First-principles data

PW91 run on WC-type tungsten mononitride finished: density of states N(E) averaged over approximately E_F ± 0.2 eV = 0.510 states/eV per atom, mean carrier speed at the Fermi energy = 7.117 10⁵ m/s
PBE+D3(BJ) run on In2GaAlO6 (R3), +3% uniaxial strain along [11-20] finished: computed smallest direct gap = 2.091 eV